Task: estimate the rev-vdW-DF2 result for SiH3 adsorbed on Si-terminated NbSi2(10-12) precovered with 6.5 Br per nm² (1.53 nm² cell) (remark: the surface itself rearranges).
Answer: shortest bond from adsorbate Si to surface Nb 2.71 Å, shortest bond from adsorbate Si to surface Si 2.78 Å, shortest bond from adsorbate H to surface Nb 1.92 Å and longest Si-H bond length within the adsorbate 1.67 Å